First-principles data

melt-quenched amorphous InGaZnO4 (quench rate 3 K/ps), O atom (neighbours Ga at 1.86 Å (which has 5 O), In at 2.10 Å (5 O), In at 2.10 Å (5 O); 2.57 Å from the defect) at an O vacancy (charge 0; the missing O was bonded to 3 In and 1 Zn; nearest metals In at 1.4 Å, In at 2.0 Å, In at 2.7 Å, Zn at 2.7 Å and Ga at 3.1 Å), broadened by 1 eV, energy scale aligned to the experimental peak of ZnO by r2SCAN with half a core hole (remark: such values missed their lab check; a learned potential made the glass; it may ionize in a larger cell) => oxygen K-edge photoabsorption onset (defined by σ reaching 0.25 Mb) 531.19 eV, E_centroid (O K-edge XAS, 528–548 eV) 538.69 eV, O K-edge XAS peak position (1st of 4 peaks) 532.6 eV, energy position of oxygen K-edge XANES peak 2 of 4 536.9 eV, hν at O K-edge XAS peak 3 of 4 539.3 eV, O K-edge XANES peak energy (peak 4 of 4) 546.0 eV
a-InGaZnO (In:Ga:Zn = 3:1:1), O atom (neighbours Zn at 2.12 Å (which has 5 O), In at 2.12 Å (6 O), In at 2.13 Å (6 O), Zn at 2.14 Å (6 O)), defect-free, melt-quenched sample 8, broadened by 1 eV, energy scale aligned to the experimental peak of ZnO by LAK with a full core hole on r2SCAN geometries (remark: such values missed their lab check; a learned potential made the glass) => oxygen K-edge photoabsorption onset (defined by σ reaching 0.25 Mb) 531.32 eV, E_centroid (O K-edge XAS, 528–548 eV) 538.43 eV, O K-edge XAS peak position (1st of 2 peaks) 533.2 eV, energy position of oxygen K-edge XANES peak 2 of 2 539.3 eV
amorphous indium gallium oxide with an atomic In:Ga ratio of 3:1, O atom (neighbours Ga at 1.88 Å (which has 4 O), Ga at 2.15 Å (6 O), In at 2.18 Å (6 O), In at 2.38 Å (6 O)), defect-free, melt-quenched sample 5, broadened by 1 eV, energy scale aligned to the experimental peak of ZnO by r2SCAN with a full core hole (remark: such values missed their lab check; a learned potential made the glass) => oxygen K-edge photoabsorption onset (defined by σ reaching 0.25 Mb) 532.08 eV, E_centroid (O K-edge XAS, 528–548 eV) 538.28 eV, O K-edge XAS peak position (1st of 3 peaks) 534.7 eV, energy position of oxygen K-edge XANES peak 2 of 3 538.4 eV, hν at O K-edge XAS peak 3 of 3 541.0 eV
amorphous gallium zinc oxide with an atomic Ga:Zn ratio of 5:1, O atom (neighbours Ga at 1.85 Å (which has 4 O), Ga at 1.88 Å (3 O), Zn at 2.18 Å (5 O); 2.71 Å from the defect) at an O vacancy (charge 0; the missing O was bonded to 3 Ga; nearest metals Ga at 1.5 Å, Ga at 1.9 Å, Ga at 2.5 Å, Ga at 3.1 Å and Ga at 3.5 Å), broadened by 1 eV, energy scale aligned to the experimental peak of ZnO by LAK with a full core hole on r2SCAN geometries (remark: such values missed their lab check; a learned potential made the glass) => oxygen K-edge photoabsorption onset (defined by σ reaching 0.25 Mb) 532.21 eV, E_centroid (O K-edge XAS, 528–548 eV) 538.23 eV, O K-edge XAS peak position (1st of 2 peaks) 535.5 eV, energy position of oxygen K-edge XANES peak 2 of 2 537.2 eV